First-principles data

Task: estimate the transition-state theory on ωB97M-V//r2SCAN+rVV10 result for tricarbonyl(2,3-dimethylbutadiene)ruthenium adsorbed on a full inhibitor layer of bis(dimethylamino)dimethylsilane (bound by SiMe2(NMe2)2 + H* → SiC4H12N* + C2H7N; 2.1 per nm²), less one molecule per cell, on amorphous SiO2 with 4.1 OH per nm² (1.45 nm² cell) (remark: not checked against measurements; one patch of a glass that a learned potential made; the reference layer relaxed to a lower form; the slab has a lower form; with estimated vibrations).
Answer: log10 of the rate constant of molecular desorption in s⁻¹ (150 °C) 10.7 and log10 of the rate constant of molecular desorption in s⁻¹ (250 °C) 12.2